Computed values

evGW@r2SCAN run on orthorhombic Ti2N2O in Cmc21, #36 finished: calculated band-gap energy = 4.20 eV